DFT results

LaIrPdSb2 in P4/nmm (-4.5% uniaxial strain along [001]) was studied in DFT-r2SCAN, where its electronic density of states near the Fermi level (within about 0.2 eV) equals 0.411 states/eV per atom, its strain energy equals 13.04 meV atom⁻¹ and its applied uniaxial stress (σ > 0 for tension) equals -3.995 GPa.